First-principles data

CoFe (C2/c)
functional: LDA
remark: doubtful: it includes the strain energy of another functional's geometry
energy difference ΔE with respect to the P21/m ordered configuration: -21.94 meV per atom

HfSi4Ti3 (Pm), Pm chemical order, 30% hetero-pairs
functional: LDA
remark: doubtful: it includes the strain energy of another functional's geometry
energy difference ΔE with respect to the P21/m ordered configuration: -4.127 meV per atom

HfN3Zr2 (P2/m)
functional: PBE+rVV10L
remark: doubtful: it includes the strain energy of another functional's geometry
energy difference ΔE with respect to the P21/m ordered configuration: 3.910 meV per atom

In2SeS (Cm)
functional: PBE+D3(BJ)
energy difference ΔE with respect to the P21/m ordered configuration: 0.004 meV per atom

Sn2S3Se (Cm)
functional: r2SCAN+rVV10
remark: doubtful: it includes the strain energy of another functional's geometry
energy difference ΔE with respect to the P21/m ordered configuration: 1.444 meV per atom

BiSbTe3 (R3m), R3m chemical order, 33% hetero-pairs
functional: PBE+D3(BJ)
energy difference ΔE with respect to the P21/m ordered configuration: 1.694 meV per atom

N3TiZr2 (C2/m)
functional: PBE
remark: doubtful: it includes the strain energy of another functional's geometry
energy difference ΔE with respect to the P21/m ordered configuration: -3.506 meV per atom

Ta3VC4 (Cmmm)
functional: RPBE
remark: doubtful: it includes the strain energy of another functional's geometry
energy difference ΔE with respect to the P21/m ordered configuration: -0.982 meV per atom

PtSTe (Cm), Pm chemical order, 50% hetero-pairs
functional: MACE-MPA-0 (machine-learned potential)
remark: doubtful: it includes the strain energy of another functional's geometry
energy difference ΔE with respect to the P21/m ordered configuration: 48.85 meV per atom

Pt2SSe3 (Pm)
functional: PET-MAD-S 1.6 (machine-learned potential)
remark: doubtful: it includes the strain energy of another functional's geometry
energy difference ΔE with respect to the P21/m ordered configuration: 3.740 meV per atom